Computed values

At the DFT-r2SCAN level, shandite Rh3Sn2S2 [R-3m, rhombohedral] shows an average spin moment m_s per Rh site including the moments it induces of 0.15 μB.
According to r²SCAN+rVV10, Cs2SiTeS2 [C2/m, monoclinic] has a calculated minimum direct band gap with spin-orbit coupling of 2.65 eV.